DFT results

- Nb₂Ta₂CN (space group P3m1, trigonal): r²SCAN+SOC formation energy -0.81 eV/atom
- FeO₂ (iron dioxide) (space group P4₂nm, tetragonal), +1.6% uniaxial strain along [100], other dimensions held: PBEsol+DMFT largest lasting moment of a d shell in the paramagnet 2.094 μB, largest instantaneous moment of a d shell 2.506 μB